When a (001) slab of B27 titanium monosilicide (10.0 Å slab) is calculated with BLYP, the density of states N(E) averaged over approximately EF ± 0.2 eV is 0.889 states/eV per atom.

We ran r²SCAN on lithium incorporated on the copper sublattice in C16 Al2Cu (1 out of 8) and found that its density of states N(E) averaged over approximately EF ± 0.4 eV is 0.325 states/eV per atom.

When an ultrathin sheet of Sc2Se2Te is calculated with PBEsol (remark: doubtful), the valence band maximum below the vacuum level is 5.50 eV.

We ran PBEsol on a (001) slab of orthorhombic HfPtSi in Pnma (7.5 Å slab) and found that its work function φ is 4.08 eV.

When 1T-hafnium disulfide in P-3m1 is calculated with optB88-vdW (remark: doubtful: it includes the strain energy of another functional's geometry), the ΔEf is -1.88 eV atom⁻¹.

We ran PBE0@PBE on an ultrathin sheet of monoclinic HfSn2Se6 in C2/m (1 monolayer) and found that its valence band maximum below the vacuum level is 6.69 eV.

When a neutral Mo vacancy in WMoS3Se in Cm (36-atom cell) is calculated with PBE+D3(BJ), the mean outward NN displacement Δr around the defect is -0.015 angstrom and the maximum atomic displacement in the host lattice is 0.119 angstrom.

We ran PBE on pyrochlore Lu2Zr2O7 in Fd-3m and found that its orientationally averaged effective hole mass (harmonic average) is 1.290 m0.

We ran PBE on tetragonal MgZnO2 in P4/mmm and found that its highest zone-center phonon frequency of the computed cell is 483.6 cm^-1 and its enthalpy of mixing ΔH_mix from the Fm-3m end members MgO and ZnO is -5.248 meV per atom.

When a neutral Se vacancy (3-fold site) in rhombohedral Sb2Se3 in R-3m (35-atom cell, Se-rich) is calculated with r2SCAN+D3(BJ) (remark: doubtful: it includes the strain energy of another functional's geometry), the energy of formation is 1.62 eV.

When tetragonal SnGe2N4 in I-42d is calculated with PBEsol (remark: doubtful), the mean high-frequency relative permittivity is 6.577 and the isotropically averaged refractive index n(λ → ∞) is 2.564.

We ran PBE on a neutral vacancy on the indium sublattice in tetragonal Li3In in I4/mmm (supercell size: 32 atoms) and found that its density of states N(E) averaged over approximately EF ± 0.4 eV is 0.388 states/eV per atom.

When a sheet of LuVAs2Cl2 in Pm (2 layers) is calculated with vdW-DF-C09 (remark: doubtful), the valence band maximum below the vacuum level is 5.51 eV.

When a neutral vacancy on the titanium sublattice (site 3 of 3) in orthorhombic Nb3Ti5Si8 in Cmmm (32-atom supercell, elemental reference states) is calculated with PBE, the energy of formation is 2.04 eV.

We ran r2SCAN+rVV10 on neutral selenium on the tungsten site (next to 3 S and 3 Se) in trigonal W2SSe3 in P3m1 (24-atom supercell, elemental reference states) (remark: doubtful: it includes the strain energy of another functional's geometry) and found that its energy of formation is 5.58 eV.

We ran PBE on cubic boron antimonide (remark: doubtful) and found that its mean high-frequency relative permittivity is 11.45 and its isotropically averaged refractive index n(λ → ∞) is 3.384.